Simulation summary

- KLa5C2Cl10 (P21/c): r2SCAN+rVV10 B<sub>0</sub> 40 GPa
- ReB2-type MnB2 (P63/mmc): r²SCAN site magnetic moment (max.) 0.60 μ_B, μ_0M_s 0.00 T, absolute DOS spin polarization at E<sub>F</sub> 0.00 %, ferromagnetic stabilization energy relative to the lowest competing magnetic order -11 meV per magnetic atom; vs lab value: MnB2 (P6/mmm): ordered moment = 2.6 μB (for Mn, 77 K), saturation moment per atom = 0.19 μB (per Mn atom, corrected for Mn3B4 impurity)
- Hg3In2Te2O12 (Pn-3), (100) surface: r2SCAN+rVV10 surface energy γ 1.6 J/m2
- cubic CaAg<sub>3</sub>Ti<sub>4</sub>O<sub>12</sub> (Im-3, No. 204): r²SCAN E<sub>f</sub> -2.4 eV per atom
- tetragonal MgCdSe<sub>2</sub> (P-4m2, No. 115): HSE06+D3 mean atomic volume 26 Å³/atom
- trigonal SnGeO<sub>3</sub> (P-31m, No. 162): r²SCAN theoretical electronic band gap 3.9 eV
- monoclinic Cs<sub>2</sub>Cu<sub>3</sub>Se<sub>4</sub> (C2/m, No. 12): r²SCAN B<sub>0</sub> 27 GPa
- cubic Pt<sub>3</sub>Cd (110) surface (Pm-3m, No. 221): r²SCAN electron work function 4.8 eV
- monoclinic GaSi<sub>4</sub>H<sub>3</sub>Se (P2<sub>1</sub>/m, No. 11): HSE06 theoretical electronic band gap 2.5 eV
- orthorhombic Na<sub>2</sub>BaCuGaSi<sub>3</sub> (Pmn2<sub>1</sub>, No. 31): r²SCAN theoretical electronic band gap 0.0 eV
- CsIr2Si2 (I4/mmm), no spin: r2SCAN+rVV10 E<sub>f</sub> -0.5 eV per atom
- rhombohedral UV<sub>30</sub>C<sub>30</sub>H (R-3, No. 148): r²SCAN mean atomic volume 9 Å³/atom
- triclinic Ca<sub>3</sub>V<sub>12</sub>O<sub>29</sub>(BO<sub>3</sub>) (P1, No. 1): HSE06 (remark: the magnetic order is undecided) site magnetic moment (max.) 1.45 μ_B, μ_0M_s 0.09 T, ferromagnetic stabilization energy relative to the lowest competing magnetic order 1 meV per magnetic atom
- Rb2LaPd5As2 (Cmcm): r²SCAN net magnetization 0.0 μ_B/atom
- monoclinic Ca<sub>4</sub>GdCdTh<sub>3</sub>Br<sub>23</sub> (Pm, No. 6): r2SCAN+rVV10 ρ 5.33 g/cc, formation energy with respect to competing phases 87 meV atom⁻¹, cohesive energy of the solid 4.06 eV per atom
- monoclinic GdTi<sub>4</sub>C<sub>2</sub>O<sub>4</sub> (P2/m, No. 10): r²SCAN mean atomic volume 12 Å³/atom
- tetragonal YPd<sub>2</sub> (I4/mmm, No. 139): r²SCAN mean atomic volume 19 Å³/atom
- colquiriite-type LiSrAlF<sub>6</sub> (10-11) surface: r²SCAN surface energy γ 0.7 J/m2
- PX-phase PbTiO<sub>3</sub>: r²SCAN net magnetization 0.0 μ_B/atom
- Laves phase Mg<sub>2</sub>Cu<sub>3</sub>Si: r²SCAN ρ 5.29 g/cc, formation energy with respect to competing phases -74 meV atom⁻¹, cohesive energy of the solid 3.54 eV per atom, D(E<sub>F</sub>) 0.21 per eV per atom
- orthorhombic Cu<sub>3</sub>VO<sub>4</sub> (C222, No. 21): r2SCAN+U ρ 4.57 g/cc, formation energy with respect to competing phases 70 meV atom⁻¹
- orthorhombic Ba<sub>4</sub>Sr<sub>2</sub>Mg<sub>2</sub>MnHfMo<sub>2</sub>O<sub>18</sub> (Immm, No. 71): r2SCAN+U net magnetization 0.0 μ_B/atom
- tetragonal Hg<sub>4</sub>CdTeSe<sub>4</sub> (I-4m2, No. 119): r2SCAN+rVV10 elongation of the Wulff polyhedron 1, particle flatness (Wulff model) 1.26, proportion of the equilibrium particle surface occupied by the dominant facet type 27 %, Wulff-shape surface energy Σγ_hkl A<sub>hkl</sub>/ΣA_hkl 0.29 J/m2, formation energy of a 5 nm nanoparticle -0.235 eV per atom, sphericity of the Wulff shape 0.92
- hexagonal Zr<sub>3</sub>SnC<sub>2</sub> (0001) surface (P6<sub>3</sub>/mmc, No. 194): r²SCAN surface energy γ 1.9 J/m2
- tetragonal BaPd<sub>2</sub>P<sub>2</sub> (P4/mmm, No. 123): r²SCAN theoretical electronic band gap 0.0 eV
- orthorhombic Pd<sub>3</sub>Se (112) surface (Cmcm, No. 63): r²SCAN ΔE<sub>ads</sub> of undissociated CH<sub>4</sub> at the r²SCAN level -0.21 eV
- orthorhombic CdAl<sub>2</sub>SiP<sub>4</sub> (Pmn2<sub>1</sub>, No. 31): r²SCAN ρ 3.16 g/cc, formation energy with respect to competing phases 3 meV atom⁻¹, cohesive energy of the solid 3.82 eV per atom
- TiTaC (P-1): GGA-PBEsol B<sub>0</sub> 204 GPa
- B2 NiAl (100) surface (Pm-3m, No. 221), slab: large: RPBE CH<sub>3</sub> adsorption energy (RPBE) 0.35 eV
- rhombohedral BaCa<sub>4</sub>O<sub>5</sub> (R-3m, No. 166): HSE06 theoretical E<sub>g</sub> (direct) 4.06 eV, theoretical E<sub>gap</sub> with SO coupling 3.74 eV
- hexagonal Al<sub>3</sub>VN<sub>4</sub> (P6<sub>3</sub>/mmc, No. 194): r²SCAN net magnetization 0.0 μ_B/atom
- tetragonal Mn<sub>4</sub>Co<sub>4</sub>Ni<sub>4</sub>GeSi<sub>3</sub> (P4mm, No. 99): r²SCAN theoretical electronic band gap 0.0 eV